First-principles data

Q: What does r²SCAN give for monoclinic calcium europium tantalum oxide CaEu2TaO6 (P21/c, #14)?
A: The (ρλ)_max (worst transport axis) is 699 ×10⁻¹⁶ Ω m².